Calculated properties

Compound; Space group; Theory; Weak magnetisation μ0M [mT]
MnTcO3; R3c, rhombohedral; r2SCAN; 1.9
InCr2W2O3F9; R32, rhombohedral; r2SCAN+U; 58.8